Q: What does ωB97M-V/C-PCM//B3LYP-D4 give for the reaction of the F⁻ anion with In(OH)2(H2O)–NHIn(OH)2(H2O) (model compound for InN) that cleaves the In–N linkage in water (3 additional explicit water molecules, 1 M etchant, pathway in which the metal first binds the incoming group) (remark: this method missed its lab check; the metal has fewer neighbors than in many solids, so may react far more easily than its film; the metal may hold too few waters; ωB97M-V's barriers on metals are below measured ones; forms with a further bridge, which can be much lower, were left out)?
A: The Gibbs energy barrier at 25 °C (largest rise from the reactants or any minimum reached first) is 57.9 kJ/mol and the log10 of the Eyring rate per bond in s⁻¹ (25 °C, 1 mol/L of etchant) is 2.6.

Task: estimate the RPBE result for Si at the Σ7 (111) twist grain boundary in fcc Cu (one solute atom per 1.16 nm²) (remark: only its sign in r2SCAN was checked against measurements).
Answer: Rice-Wang change in the work of separation per solute atom (negative if embrittling) (solute at its most stable site on either fracture surface) -0.23 eV

Q: What does rev-vdW-DF2 give for Ni(CO)4 adsorbed on Ni-terminated δ-Ni2Si(100) (axes b < a < c) precovered with 3.8 Cl per nm² (cell cross-section 1.05 nm^2) (remark: the layer rearranges into a higher form than its reference, and a lower one may exist; it may split as it lands)?
A: The net Bader charge on the adsorbate is -0.26 e, the work function change on adsorption is -0.14 eV and the highest harmonic wavenumber of the adsorbate is 2064 cm-1.

Q: What does HSE06 give for the tellurium–vacancy pair (V_Si–Te_Si) in diamond cubic elemental silicon (charge 0, spin 1, about C3v symmetry, nucleus: Si with 4 Si at 2.36 to 2.37 Å, 3.97 Å from the atom with the most spin, mean of 6 alike) (remark: the ground state is unsure; the isotropic part lacks core polarization)?
A: The isotropic ²⁹Si hyperfine coupling a is -11.6 MHz and the axial ²⁹Si hyperfine coupling b (A∥ = a + 2b) is -2.11 MHz.

Task: estimate the binary-encounter-Bethe (BEB) theory on Hartree-Fock orbitals with an ωB97M-V threshold result for gaseous Zr(NMe2)3(O2CH) (name: tris(dimethylamido)(formato)zirconium) (remark: not checked against measurements).
Answer: total electron-impact ionization cross section at 50 eV 28.8 Å², total electron-impact ionization cross section at 70 eV 31.2 Å², total electron-impact ionization cross section at 100 eV 30.9 Å², total electron-impact ionization cross section at 200 eV 25.1 Å², total electron-impact ionization cross section at 500 eV 15.0 Å² and total electron-impact ionization cross section at 1000 eV 9.16 Å²

Q: What does HSE06 on r2SCAN geometries give for an In atom (bonded to 5 O; 3.71 Å from the defect) at an O vacancy (charge 0; the missing O was bonded to 3 In and 1 Zn; nearest metals In at 2.0 Å, In at 2.2 Å, In at 2.5 Å, Zn at 3.3 Å and In at 3.5 Å) in a-In-Zn-O (cation ratio In:Zn = 5:1) (remark: such values missed their lab check, which had only other elements; a learned potential made the glass; it may ionize in a larger cell; the sign means little, as η is near 1)?
A: The quadrupole coupling C_Q of ¹¹⁵In is -124 MHz.

Task: estimate the all-electron r2SCAN ΔSCF on r2SCAN+rVV10 geometries result for an I atom (bonded to Ta; I-Ta 2.65 Å; one of 3 alike) of gaseous tantalum pentaiodide (TaI5) (gas phase, single molecule) (remark: its lab check passed, but lacked some of these elements).
Answer: core-level I 3d5/2 binding-energy shift (relative to I bonded to H in gaseous HI) -1.27 eV

Q: What does RPBE on r2SCAN geometries give for the recoil ejection of OSiF2(OH) from the surface of reconstructed amorphous SiO2 with free OH, plus 5.5 HF per nm² (whole OSiF2(OH) group kicked along the outward surface normal, 1 O–Si bond to the surface, group's O atom 2.54 Å below the topmost atom, 1.45 nm² cell, 0 K) (remark: not checked against measurements; a learned potential made the glass)?
A: The frozen-atom removal energy (to take neutral OSiF2(OH) far away with every atom frozen) is 6.67 eV.

Q: What does r2SCAN give for Co migration by the interstitial mechanism in TiSi2 in Cmcm (axes a < c < b) (remark: not checked against measurements)?
A: The migration barrier (along [100]) is 3.84 eV, the upper bound on the migration barrier (within the (010) plane) is 3.94 eV, the upper bound on the migration barrier (in all three dimensions) is 3.96 eV and the solution energy at the highest saddle (against bulk Co) is 3.56 eV.

Q: What does r2SCAN ΔSCF give for an In atom (with a share of the trapped electrons; neighbours O at 2.19, 2.19, 2.20 and 2.23 Å; nearest metal In at 2.77 Å; 4.04 Å from the defect) at interstitial H (charge -1; as a hydroxyl; nearest metals Ga at 2.4 Å, In at 2.7 Å, In at 2.8 Å, Ga at 2.8 Å and In at 3.0 Å) in a-In-Ga-O (cation ratio In:Ga = 2:1) (remark: not checked against measurements; a learned potential made the glass; it may ionize in a larger cell; metals trap two of the electrons, and in HSE06 such forms are almost never as stable as charge +1; without the cell's charged background, about 0.2 eV higher per unit of positive charge)?
A: The core-level In 3d binding-energy shift (relative to its element's mean in the defect-free film) is -0.47 eV.

Task: estimate the PBE0-D3(BJ)/SMD//B3LYP-D4 result for the aqueous cleavage of the Si-N bond of Si(NH2)2-NH in the ring Si(NH2)2NH(SiH2NH)3 (a cluster model of silicon nitride) by water (3 further explicit waters, in pure water, associative path) (remark: this method missed its lab check).
Answer: Gibbs energy of the reactant complex relative to the separated reactants (25 °C) 5.2 kJ/mol, Gibbs energy of the first transition state relative to the separated reactants (Si-O forms, 25 °C) 76.9 kJ/mol, Gibbs energy of the first intermediate relative to the separated reactants (adduct, 25 °C) -6.7 kJ/mol, Gibbs energy of the second transition state relative to the separated reactants (H transfer, 25 °C) 39.6 kJ/mol, Gibbs energy of the second intermediate relative to the separated reactants (adduct, 25 °C) 37.7 kJ/mol and Gibbs energy of the third intermediate relative to the separated reactants (adduct, 25 °C) 20.1 kJ/mol

Q: What does r2SCAN ΔSCF on r2SCAN+rVV10 geometries give for a surface Hf atom (bonded to 3 O and 4 F, and to S of the adsorbate; 2.1 Å below the adsorbate-free surface's top heavy atom) beside intact adsorbed BuSH on fluorinated monoclinic HfO2(-111), with 18.3 F per nm² (coverage 0.76 per nm²) (remark: its lab check passed, but had no case like this; the surface is metastable, as it has a lower form; its calibration, in a metal, may not carry over; a bond of the surface opens; less sure, as electrons probably drifted into a level that the hole pulls down; less sure for a transition metal in a compound)?
A: The core-level Hf 4f7/2 binding energy (from the vacuum level of the adsorbate-free surface, calibrated to one measured line) is 24.62 eV.

Q: What does PBEsol ΔSCF on HSE06 geometries give for an O atom (bonded to 1 Si at 1.65 Å and 2 In at 2.15 to 2.18 Å; 3.9 Å from the defect's centre; 1.5 Å into the amorphous SiO2 from the interface) at an O vacancy with added H (charge +3; 1.8 Å into the amorphous InGaZnO4 from the interface) in a stack of amorphous SiO2 on amorphous InGaZnO4 (remark: atoms' shifts narrowly missed their lab check; one small model of the interface; includes a wider rearrangement of the stack; atoms move off their sites; the passivant doesn't stay bonded at the defect; a lower structure may be missing; a final state kept from drawing electrons into an empty level; includes this model's interface dipole)?
A: The core-level O 1s binding-energy shift (relative to the mean line inside the amorphous InGaZnO4 without the defect) is 2.02 eV, the initial-state part of the O 1s shift (relative to the mean line inside the amorphous InGaZnO4 without the defect) is 1.18 eV and the final-state (screening) part of the O 1s shift (relative to the mean line inside the amorphous InGaZnO4 without the defect) is 0.84 eV.

Task: estimate the r2SCAN on r2SCAN+rVV10 geometries result for a surface Ga atom (bonded to 3 N, and to Pt of the adsorbate; level with the adsorbate-free surface's top heavy atom) beside reacted Pt(MeCp)Me3 (split into C8H13Pt (on Ga and N) and CH3 (on Ga)) on clean GaN(10-10) (surface concentration Γ = 1.01 nm⁻²) (remark: other products may be lower).
Answer: Bader charge of Ga (ground state) 1.51 e and Bader charge of Ga (with the core hole, counting its charge) 1.76 e

Task: estimate the r2SCAN on r2SCAN+rVV10 geometries result for a surface Zn atom (bonded to 3 O, and to Cl of the adsorbate; level with the adsorbate-free surface's top heavy atom) beside intact adsorbed MoO2Cl2 on clean wurtzite ZnO(10-10) (surface concentration Γ = 0.75 nm⁻²) (remark: partly dissociated, with a bond stretched by over 18%; at best metastable, as a reacted form is lower).
Answer: Bader charge of Zn (ground state) 1.26 e and Bader charge of Zn (with the core hole, counting its charge) 1.83 e

Q: What does r2SCAN give for an aluminum atom occupying a lanthanum lattice site (Al_La) in A-type lanthanum sesquioxide (charge +1, C1 but nearly Cs symmetry, local vibrational mode: the 2nd highest of 4)?
A: The share of the mode's kinetic energy (on the defect's Al) is 0.41, the share of the mode's kinetic energy (on an O 1.80 Å from the defect's Al, the highest in share of 3 such) is 0.27, the share of the mode's kinetic energy (on an O 1.80 Å from the defect's Al, the 2nd highest in share of 3 such) is 0.26, the share of the mode's kinetic energy (on an O 1.80 Å from the defect's Al, the 3rd highest in share of 3 such) is 0.02 and the angle of the motion from the c axis (for the defect's Al) is 89 degrees.